formula, case, method, remark, initial-state O 1s core-level binding energy shift relative to the O average in the defect-free film [eV], initial-state O 1s core-level binding energy shift relative to the same atom in the defect-free structure [eV]
amorphous In-Ga-Zn oxide (In:Ga:Zn = 2:1:3), "O atom (bonded to 1 In, 1 Ga and 2 Zn; 3.05 Å from the defect) at interstitial H (charge -1; as a hydroxyl; nearest metals Zn at 2.3 Å, In at 2.5 Å, Zn at 2.6 Å, In at 2.8 Å and In at 2.8 Å)", DFT-r2SCAN, "not checked against measurements; a learned potential made the glass; it may ionize in a larger cell; metals trap two of the electrons, and in HSE06 such forms are almost never as stable as charge +1; without the cell's charged background, about 0.2 eV higher per unit of positive charge; with the core hole its sign may differ", 0.31, 0.10
amorphous In-Ga-Zn oxide (In:Ga:Zn = 1:3:6), "O atom (bonded to 1 In, 1 Ga and 1 Zn; 2.32 Å from the defect) at interstitial H (charge -1; as H on metal; nearest metals Zn at 1.7 Å, Zn at 1.7 Å, Ga at 2.9 Å, Zn at 3.1 Å and Ga at 3.4 Å)", DFT-r2SCAN, "not checked against measurements; a learned potential made the glass; usually not the lowest form at this charge; without the cell's charged background, about 0.2 eV higher per unit of positive charge; with the core hole its sign may differ", -0.52, -0.15